First-principles data

When manganese at the germanium position in cubic Fe13Ge3 (Pm-3m) (1-in-6 replacement) is calculated with DFT-LDA (remark: doubtful: it includes the strain energy of another functional's geometry), the substitution energy is 1.04 eV.
When a neutral Ti-on-Nb antisite in TiNb2Ru4Al (R-3m) (32-atom cell, from the pure elements) is calculated with optB88-vdW (remark: doubtful: it includes the strain energy of another functional's geometry), the formation energy is -1.29 eV.